DFT results

compound	system	method	remark	result
amorphous 1:3:6 indium-gallium-zinc oxide	O atom (bonded to 2 In and 1 Ga at 1.84 to 2.16 Å), sample 5, generated by quenching, no defect introduced	DFT-r2SCAN	such values missed their lab check; a learned potential made the glass	¹⁷O C_Q 2.90 MHz; quadrupole asymmetry parameter η 0.68
SiO2 with an underlying Si3N4 layer	N atom (bonded to 3 Si at 1.69 to 1.80 Å; 2.8 Å from the defect's centre; 1.5 Å into the amorphous Si3N4 from the interface) at an N dangling bond (backed by two Si) with Se in place of the N (charge 0; 4.2 Å into the amorphous Si3N4 from the interface) in a stack	HSE06 ΔSCF	atoms' shifts narrowly missed their lab check; one small model of the interface	ΔE_B(N 1s) referenced to the average line position inside the a-Si3N4 layer without the defect -0.09 eV